Computed values

LaTi2PdAu in I4mm, on the lattice of LaTi2PdRh
functional: r2SCAN meta-GGA
mean nearest-neighbor separation: 2.697 angstrom
average distance from the Au site to its 5 nearest neighbors: 2.615 angstrom